Simulation summary

Formula & Space group & Method & Remark & Energy of mixing from HfZr2PtAu2Al3 and HfTi2PtAu2Al3 in the Amm2 structure [meV/atom] \\
\hline
HfZrTiPtAu2Al3 & Pm & DFT (LDA) & doubtful: it includes the strain energy of another functional's geometry & 1.404 \\